| crystal | symmetry | case | method | remark | result |
|---|---|---|---|---|---|
| INT2 of the aqueous F⁻ cleavage of the Si–N bond in the SiF3–NHSi(OH)3 silicon nitride model cluster | - | 3 further explicit waters, etchant at 1 mol/L, associative path; at this point: adduct | ωB97M-V/SMD//B3LYP-D4 | - | Si–N(leaving group) Wiberg bond index 0.64; partial charge on the central Si from IAO population analysis 1.95 e; net atomic charge of the leaving N from IAO population analysis -1.23 e; new-bond Si–O Wiberg index 0.34 |
| NiSi2(111) surface reaction SiH3Cl* → SiH2Cl* + H* (Si-terminated slab, 15.6 at./nm² of preadsorbed Si) | - | 1.15 nm² cell | harmonic transition-state theory on optB88-vdW//rev-vdW-DF2 | the same calculation in rev-vdW-DF2 missed its lab check on clean surfaces' barriers | log₁₀ of the forward rate constant k_f (s⁻¹) at 200 °C 3.6; log₁₀ of the forward rate constant k_f (s⁻¹) at 300 °C 5.0; log₁₀ of the forward rate constant k_f (s⁻¹) at 400 °C 5.9; log10 of the reactive uptake coefficient per gas-surface collision at T = 300 °C -7.2 |
| hydroxylated α-cristobalite SiO2(101) (single silanols, 4.9 OH/nm²) | - | gain peak (mostly the C-H stretch of CH bonded to two C and O) in the infrared difference spectrum (after less before, reacting groups only, field normal to the surface, 20 cm-1 line width) of the step O-HfCl3* + iPrOH → O-HfCl2(OiPr)* + HCl (earlier: HfCl4 binds at O-H and loses Cl as HCl), 1.6 nm² cell | r2SCAN+rVV10 | such values missed their lab check in r2SCAN+rVV10; the product may have lower forms | vibrational frequency in the harmonic approximation 2998 cm-1 |
| free-standing (101) slab of tetragonal (P42/nmc) ZrO2 with 6 cation layers | - | indexed on a 3.6 × 3.6 × 5.2 Å cell, bare, doped with 1 Sn for Zr per 45 Å² cell, dopants in the second cation layer | r2SCAN+rVV10 | this method missed its lab check | segregation energy from the film's middle (negative if favorable) -0.030 eV per Sn |
| diffusion of the N vacancy along the Σ5 (210)[001] symmetric tilt grain boundary in rock-salt ZrN | - | - | PBEsol | not checked against measurements | energy change on moving the defect from bulk ZrN to the boundary (negative if energetically favourable) 0.13 eV |
| ScAl | Pm-3m, No. 221 | vacancy-assisted Ca migration, on Sc's site, paired with a vacancy of Sc | optB86b-vdW on r2SCAN geometries | not checked against measurements | solute–vacancy binding energy (positive = attractive) 0.09 eV |
| adsorbed MoO2Cl2 on Si-terminated Mo3Si(110) carrying 5.9 pre-adsorbed I per nm² | - | 1.35 nm² cell | RPBE//rev-vdW-DF2 | the same calculation in rev-vdW-DF2 missed its lab check on clean surfaces | adsorption energy, with more negative values meaning stronger binding 1.50 eV |
| cubic In2O3 | - | Mn at the In position, C2-symmetric In site, charge +1, 3 unpaired electrons, no free-carrier scattering, 1e20 defects/cm³ | PBEsol (partly with r2SCAN force constants) + T-matrix and Boltzmann transport | the same calculation in r2SCAN missed its lab check on dopants that give free carriers; the defect's scattering is probably a little low; leaves out scattering by the defect's spin or reorientation | mean phonon-defect scattering rate at 0.5 THz (force-constant perturbation only) 0.014 ns⁻¹; mean phonon-defect scattering rate at 1 THz (force-constant perturbation only) 0.24 ns⁻¹; mean phonon-defect scattering rate at 1.5 THz (force-constant perturbation only) 1.3 ns⁻¹; mean phonon-defect scattering rate at 2 THz (force-constant perturbation only) 5.1 ns⁻¹; mean phonon-defect scattering rate at 3 THz (force-constant perturbation only) 38 ns⁻¹; mean phonon-defect scattering rate at 4 THz (force-constant perturbation only) 39 ns⁻¹ |
| monoclinic ZrO2 | - | Sc at the Zr position next to N at the O position, charge +1, spin 1/2, on the O site with 3 Zr at a mean 2.09 Å, about C1 symmetry | r2SCAN on HSE06 geometries | - | spin population summed over all N atoms 0.77 electrons; spin population summed over all O atoms 0.22 electrons; spin population summed over all Sc atoms -0.01 electrons; spin population summed over all Zr atoms 0.02 electrons |
| amorphous Ga-Zn oxide (Ga:Zn = 1:2) | - | Zn atom (neighbours O at 1.99, 2.00 and 2.02 Å; H at 1.61 Å; nearest metal Zn at 2.70 Å; 1.61 Å from the defect) at interstitial H (charge -1; as H on metal; nearest metals Zn at 1.6 Å, Zn at 1.7 Å, Zn at 2.9 Å, Zn at 3.1 Å and Ga at 3.2 Å) | HSE06 ΔSCF on r2SCAN geometries | not checked against measurements; a learned potential made the glass; usually not the lowest form at this charge; without the cell's charged background, about 0.2 eV higher per unit of positive charge | ΔBE(Zn 2p) relative to the Zn mean in the defect-free film 0.04 eV |
| clean Co(0001) | - | surface Co atom (bonded to 9 Co, and to C and W of the adsorbate; 0.1 Å above the adsorbate-free surface's top heavy atom; one of 2 alike) beside intact adsorbed W(CO)6, coverage 1.19 per nm² | RPBE ΔSCF on r2SCAN+rVV10 geometries | its lab check passed, but had no case like this; its calibration, in a metal, may not carry over; at best metastable, as a reacted form is lower; about the mean of a spin-split line | Co 2p3/2 core-level binding energy relative to E_F (calibrated against one experimental peak) 778.41 eV |
| bare Al(111) | - | ordered monolayer of the phosphonic acid C6H7O3P (R-PO(OH)2 → RPO3H* + ½ H2, R = phenyl), 4.84 molecules per nm², 2 per cell | rev-vdW-DF2 | this kind of calculation missed its lab check; such changes were mostly too negative; a thicker slab binds a little more weakly | coating-induced work function change -1.99 eV |
| near-interface N_O in an a-SiO2/a-InGaZnO4 stack | - | 3.0 Å into the amorphous InGaZnO4 from interface 1, at a site bonded to 1 Ga + 1 In + 2 Zn | TASK | one site in one model; a metastable level in HSE06; includes a wider rearrangement of the stack; not converged with the cell's size; its depth differs with its charge; the same calculation in HSE06 missed its lab check | trap energy E_T − E_V for the +1/0 transition, with respect to the a-InGaZnO4 valence band 1.26 eV |
| CoH(PF3)4* → Co(PF3)4* + H* step on Si-terminated CoSi2(111) at a N(CH3)2 precoverage of 2.7 nm⁻² | - | 1.49 nm² cell | harmonic transition-state theory on RPBE//rev-vdW-DF2 | may be too fast, as any rise to the separated fragments isn't counted | log10 of the reactive sticking probability at 300 °C, assuming no blocking by the layer -13.7 |
| C | Fd-3m | Ge on C's site next to N on C's site, charge +1, atom: Ge with 3 C at 1.76 Å and 1 N at 1.79 Å, part of the defect | HSE06 ΔSCF on r2SCAN geometries | such values missed their lab check; one k-point can split like atoms by about 0.3 eV | Ge 2p core-level binding energy shift relative to substitutional Ge on the C site in charge state 0 1.79 eV |
| amorphous oxide with a metal composition of In:Ga:Zn = 1:3:6 | - | O atom (neighbours Zn at 1.92 Å (which has 4 O), Zn at 2.03 Å (5 O), Zn at 2.08 Å (4 O), In at 2.24 Å (6 O)), defect-free, quenched sample 5, 1 eV broadening, energy scale calibrated to ZnO's measured peak | r2SCAN with a full core hole | not checked against measurements; a learned potential made the glass | oxygen K-edge photoabsorption cross section at peak 1 of 2 0.98 Mb; oxygen K-edge photoabsorption cross section at peak 2 of 2 1.04 Mb |